Simulation summary

r2SCAN+rVV10 gives an inhibitor layer of bis(dimethylamino)dimethylsilane (bound by SiMe2(NMe2)2 + H* → SiC4H12N* + C2H7N) on a-Ta2O5 with an OH site density of 4.7 sites/nm² (1.27 nm² surface unit cell, packing density 0.8 molecules/nm²) (remark: one patch of a glass that a learned potential made; the slab has a lower form) a fraction of the surface covered by the molecules' van der Waals spheres of 0.31, a diameter of the widest opening of 8.2 Å and a mean height of the molecules' top atoms above the surface of 4.0 Å.
ωB97M-V with measured sublimation enthalpies gives the reaction MoF5(g) + 5/2 H2O(g) → Mo(s) + 5/4 O2(g) + 5 HF(g) (remark: this method missed its lab check) a reaction enthalpy at 298 K of 5.57 eV.